Computed values

YNi2In (space group P6_3/mmc, #194)
functional: r²SCAN
modulus of rigidity: 38.1 GPa
tensile modulus: 101 GPa
Poisson's ratio: 0.32
density ρ: 7.57 g cm⁻³
inverse volume compressibility: 91.9 GPa
elastic anisotropy index Aᵁ: 0.21

YCuP (space group P-6m2, #187)
functional: r²SCAN
modulus of rigidity: 80.6 GPa
tensile modulus: 197 GPa
Poisson's ratio: 0.22
density ρ: 5.79 g cm⁻³
inverse volume compressibility: 114 GPa
elastic anisotropy index Aᵁ: 0.08

BaFeAl3 (space group Pm-3m)
functional: r²SCAN
modulus of rigidity: 54.6 GPa
tensile modulus: 124 GPa
Poisson's ratio: 0.14
density ρ: 4.31 g cm⁻³
inverse volume compressibility: 56.6 GPa
elastic anisotropy index Aᵁ: 0.73

brannerite-type magnesium metavanadate (space group C2/m, #12)
functional: r²SCAN
modulus of rigidity: 38.9 GPa
tensile modulus: 95.7 GPa
Poisson's ratio: 0.23
density ρ: 3.65 g cm⁻³
inverse volume compressibility: 30.1 GPa
elastic anisotropy index Aᵁ: 5.1

Pt2SnSe6 (space group C2/m, #12)
functional: r2SCAN+rVV10
modulus of rigidity: 24.1 GPa
tensile modulus: 60.7 GPa
Poisson's ratio: 0.26
density ρ: 7.73 g cm⁻³
inverse volume compressibility: 31.9 GPa
elastic anisotropy index Aᵁ: 3.9

barium triselenide (space group P2_12_12, #18)
functional: r2SCAN+rVV10
modulus of rigidity: 19.0 GPa
tensile modulus: 47.5 GPa
Poisson's ratio: 0.25
density ρ: 5.16 g cm⁻³
inverse volume compressibility: 31.2 GPa
elastic anisotropy index Aᵁ: 0.20
expt.: BaSe3 (BaS3 type, P-421m): density 5.52 g/cm³ (X-ray powder diffraction)

RaNiIO6 (space group P312, #149)
functional: r²SCAN
modulus of rigidity: 40.2 GPa
tensile modulus: 106 GPa
Poisson's ratio: 0.31
density ρ: 6.17 g cm⁻³
inverse volume compressibility: 92.5 GPa
elastic anisotropy index Aᵁ: 1.0

anti-ThCr2Si2-type Er2BiO2 (space group I4/mmm)
functional: r²SCAN
modulus of rigidity: 38.2 GPa
tensile modulus: 99.0 GPa
Poisson's ratio: 0.30
density ρ: 9.82 g cm⁻³
inverse volume compressibility: 79.0 GPa
elastic anisotropy index Aᵁ: 1.1

TmMn2Ge2 (space group I4/mmm, #139)
functional: r²SCAN
modulus of rigidity: 47.9 GPa
tensile modulus: 121 GPa
Poisson's ratio: 0.27
density ρ: 7.99 g cm⁻³
inverse volume compressibility: 87.1 GPa
elastic anisotropy index Aᵁ: 0.02

Bi12VO20 (space group I23, #197)
functional: r2SCAN+U
modulus of rigidity: 28.7 GPa
tensile modulus: 72.7 GPa
Poisson's ratio: 0.27
density ρ: 8.86 g cm⁻³
inverse volume compressibility: 52.3 GPa
elastic anisotropy index Aᵁ: 0.17

Tb5Ga3 (space group I4/mcm)
functional: r²SCAN
modulus of rigidity: 33.6 GPa
tensile modulus: 84.8 GPa
Poisson's ratio: 0.26
density ρ: 8.07 g cm⁻³
inverse volume compressibility: 58.9 GPa
elastic anisotropy index Aᵁ: 0.65

MnFeRh4Al2 (space group P4/mmm, #123)
functional: r²SCAN
modulus of rigidity: 115 GPa
tensile modulus: 291 GPa
Poisson's ratio: 0.27
density ρ: 8.91 g cm⁻³
inverse volume compressibility: 210 GPa
elastic anisotropy index Aᵁ: 0.08

SiNCl (space group Pca2_1, #29)
functional: r2SCAN+rVV10
modulus of rigidity: 30.1 GPa
tensile modulus: 71.6 GPa
Poisson's ratio: 0.19
density ρ: 2.47 g cm⁻³
inverse volume compressibility: 27.0 GPa
elastic anisotropy index Aᵁ: 8.7

TiW (space group P2_1/m, #11)
functional: r²SCAN
modulus of rigidity: 53.1 GPa
tensile modulus: 146 GPa
Poisson's ratio: 0.37
density ρ: 11.9 g cm⁻³
inverse volume compressibility: 190 GPa
elastic anisotropy index Aᵁ: 0.49

GeSeS (space group P2_1/c, #14)
functional: r2SCAN+rVV10
modulus of rigidity: 10.3 GPa
tensile modulus: 25.9 GPa
Poisson's ratio: 0.25
density ρ: 3.95 g cm⁻³
inverse volume compressibility: 16.1 GPa
elastic anisotropy index Aᵁ: 4.4
expt.: GeSeS (α): density 4 g/cm³

NbPt2 (space group Immm)
functional: r²SCAN
modulus of rigidity: 114 GPa
tensile modulus: 299 GPa
Poisson's ratio: 0.31
density ρ: 16.9 g cm⁻³
inverse volume compressibility: 263 GPa
elastic anisotropy index Aᵁ: 0.72

NiPd6Zn (space group P4/mmm)
functional: r²SCAN
modulus of rigidity: 49.3 GPa
tensile modulus: 135 GPa
Poisson's ratio: 0.37
density ρ: 11.1 g cm⁻³
inverse volume compressibility: 176 GPa
elastic anisotropy index Aᵁ: 1.5

Ti4Mo3Ir (space group Pmmm, #47)
functional: r²SCAN
modulus of rigidity: 45.4 GPa
tensile modulus: 127 GPa
Poisson's ratio: 0.39
density ρ: 9.06 g cm⁻³
inverse volume compressibility: 198 GPa
elastic anisotropy index Aᵁ: 0.60

molybdenum(III) oxide (space group R-3c, #167)
functional: r2SCAN+U
modulus of rigidity: 59.2 GPa
tensile modulus: 161 GPa
Poisson's ratio: 0.36
density ρ: 6.62 g cm⁻³
inverse volume compressibility: 195 GPa
elastic anisotropy index Aᵁ: 2.4

SrMg2Au2Ga2 (space group R-3m, #166)
functional: r²SCAN
modulus of rigidity: 31.0 GPa
tensile modulus: 79.8 GPa
Poisson's ratio: 0.29
density ρ: 7.26 g cm⁻³
inverse volume compressibility: 58.2 GPa
elastic anisotropy index Aᵁ: 0.63

BaAgAu4In2 (space group R-3m, #166)
functional: r²SCAN
modulus of rigidity: 12.0 GPa
tensile modulus: 34.0 GPa
Poisson's ratio: 0.41
density ρ: 11.3 g cm⁻³
inverse volume compressibility: 64.7 GPa
elastic anisotropy index Aᵁ: 14

Ca2NiSi (space group R3m, #160)
functional: r2SCAN+rVV10
modulus of rigidity: 15.2 GPa
tensile modulus: 39.8 GPa
Poisson's ratio: 0.31
density ρ: 2.66 g cm⁻³
inverse volume compressibility: 32.2 GPa
elastic anisotropy index Aᵁ: 3.9

Pd8AuAl2 (space group C2/m)
functional: r²SCAN
modulus of rigidity: 49.8 GPa
tensile modulus: 136 GPa
Poisson's ratio: 0.37
density ρ: 11.2 g cm⁻³
inverse volume compressibility: 171 GPa
elastic anisotropy index Aᵁ: 1.2

Mg4W2O9 (space group C2/c, #15)
functional: r2SCAN+U
modulus of rigidity: 76.8 GPa
tensile modulus: 198 GPa
Poisson's ratio: 0.29
density ρ: 6.30 g cm⁻³
inverse volume compressibility: 157 GPa
elastic anisotropy index Aᵁ: 0.12